DFT results

* wurtzite ZnO in P6₃mc, Cu incorporated on the Zn sublattice complexed with In incorporated on the Zn sublattice (Cu(Zn)–In(Zn)), charge +1, spin 1/2, about C1 symmetry, nucleus: Cu with 4 O at 1.91 to 2.14 Å, part of the defect and with the most spin: PBEsol on HSE06 geometries (remark: transition-metal guests' couplings missed their lab check; the orbital term is left out, and may be large) ⁶³Cu anisotropic hyperfine constant b (A∥ = a + 2b) -199 MHz
* α-quartz SiO₂, Sn incorporated on the Si sublattice complexed with Cu in an interstitial position (Sn(Si)–Cuᵢ), charge +2, spin 1/2, about C1 symmetry, nucleus: Cu with 4 O at 1.87 to 2.22 Å, part of the defect and with the most spin: HSE06 hybrid DFT (remark: transition-metal guests' couplings missed their lab check; the orbital term is left out, and may be large) ⁶³Cu anisotropic hyperfine constant b (A∥ = a + 2b) 280 MHz
* HfSiO₄ in I4₁/amd, Cu incorporated on the Hf sublattice (Cu(Hf)), charge -2, spin 1/2, about C2v symmetry, nucleus: Cu with 4 O at 2.06 to 2.11 Å, part of the defect and with the most spin: PBEsol on HSE06 geometries (remark: transition-metal guests' couplings missed their lab check; the orbital term is left out, and may be large) ⁶³Cu anisotropic hyperfine constant b (A∥ = a + 2b) -252 MHz
* monoclinic HfO₂, La incorporated on the Hf sublattice complexed with Cu in an interstitial position (La(Hf)–Cuᵢ), charge +1, spin 1/2, about C1 symmetry, nucleus: Cu with 4 O at 1.91 to 1.92 Å and 2 Hf at 2.56 Å, part of the defect and with the most spin: HSE06 hybrid DFT (remark: transition-metal guests' couplings missed their lab check; the orbital term is left out, and may be large) ⁶³Cu anisotropic hyperfine constant b (A∥ = a + 2b) -255 MHz